Crystal & System & Theory & Remark & Wave number (harmonic) [cm^-1] & Anharmonicity-corrected wavenumber (Morse model) [cm^-1] & Harmonic freq. (deuterated, H → D) [cm^-1] \\
\hline
a-SiO$_2$ (4.1 OH/nm²) & band of the antisymmetric C-H stretch of CH2 bonded to two C (mixed with the antisymmetric C-H stretch of CH2 bonded to C and Si; antisymmetric C-H stretch of CH3 bonded to C; one mode per cell) at the reacting site after the step O-H* + O-Si(nPr)Cl2* → (O)2Si(nPr)Cl* + HCl (earlier: Si(nPr)Cl3 binds at O-H and loses Cl as HCl), cell area 1.5 nm² & r2SCAN+rVV10 & such values missed their lab check in r2SCAN+rVV10; one small patch, and a learned potential made the glass; the product may have lower forms & 3064 & 2935 & 2270 \\